Ba2La3Ti3NbO15 (space group P3c1); G0W0 from r2SCAN (with r2SCAN's spin-orbit coupling added); calculated Eg^dir (G0W0+SOC) 4.92 eV; lowest direct bandgap relative to the fundamental bandgap (one-shot GW with spin-orbit interaction) 0.00 eV
Ba2 O8 Sn3 (space group C2/m, monoclinic); PBE0; mean atomic volume 16.1 Å3/atom
Mn3 O32 P8 Zn9 (space group P-1, triclinic); r2SCAN+U; shear modulus 30 GPa; Young's modulus 80 GPa
Bi5 In1 Na2(111) (space group I4/mmm, tetragonal); r2SCAN+rVV10; surface formation energy 0.45 J/m^2
As1 Br1 Cd2 (space group I-42d, tetragonal); r2SCAN+rVV10; net magnetic moment μ 0.00 μB/atom
Hg8 Mg3 Sr3 (space group Immm, orthorhombic); r²SCAN; net magnetic moment μ 0.00 μB/atom
Fe1 O24 P6 Sb3 (space group R3, rhombohedral); HSE06, on the structure from r2SCAN+U; ε_inf 2.77
O8 Si1 Zr3 (space group I-42m, tetragonal); r²SCAN; ε_inf 4.62; lowest optic-mode frequency ω_opt,min 131 cm⁻¹; highest zone-centre phonon wavenumber with the longitudinal-optical (LO) correction 926 cm⁻¹; largest principal refractive index 2.17; maximum principal value of the zirconium Born effective charge tensor 6.21 e
Bi4 Na2 O7 (space group P-1, triclinic); r2SCAN+rVV10; mean atomic volume 18.4 Å3/atom
zinc tetracyanoborate (space group P-3m1, trigonal); MPB, on r2SCAN+rVV10 with the gap of HSE06; short-wavelength limit of anomalous group-velocity dispersion in a waveguide 737 nm
Ag1 Cd1 Cu1 Se4 Sn1(101) (space group I-4, tetragonal); r2SCAN+rVV10; surface formation energy 0.48 J/m^2
F7 Mn2 Tl3 (space group I4/mmm, tetragonal); r²SCAN; net magnetic moment μ 0.00 μB/atom
Ba3 C3 Ir1 N3(12-30) (space group P6_3/m, hexagonal); r²SCAN; surface formation energy 0.53 J/m^2
bcc tungsten, spin-orbit: if heavy; the Boltzmann equation for a metal (on r2SCAN's electron-phonon coupling, with PBEsol's spin-orbit correction); phonon-limited electrical resistivity at 300 K (r2SCAN, including any spin-orbit correction) 5.19 μΩ·cm; minimum over directions of the phonon-limited resistivity ρ at 300 K (r2SCAN, with SOC correction if any) 5.19 μΩ·cm; resistivity anisotropy ρ_max/ρ_min (r2SCAN, with any spin-orbit correction) 1.00; electronic mean free path ℓ at T = 300 K 22.0 nm; Drude relaxation time at 300 K (r2SCAN, with any spin-orbit correction) 20.6 fs; r2SCAN resistivity of a square wire of width 8 nm at 300 K, including any spin-orbit correction 19.9 μΩ·cm
Cd3 Hf2 O7 (space group Cmc2_1, orthorhombic); r²SCAN; bulk modulus B 171 GPa
Sc5 Si2 Te1 (space group I4/mcm, tetragonal); r2SCAN+rVV10; ρ 4.14 g/cc; decomposition energy (negative if stable) 43 meV atom⁻¹; E_coh per atom 5.01 eV atom⁻¹; DOS at the Fermi level 0.73 per eV per atom